DFT results

| Crystal | Symmetry | Method | f-electron excitation energy to the unoccupied bands in the Hubbard-I approximation [eV] |
|---|---|---|---|
| elpasolite Cs2EuF6K | - | PBEsol | 9.2 |
| orthorhombic AsS15Sm16 | Pmmm, #47 | PBEsol | 6.2 |
| cubic S4Sm3Y | Pm-3m, #221 | PBEsol | 6.2 |
| CsEuMgF6 | Imma | PBEsol | 9.1 |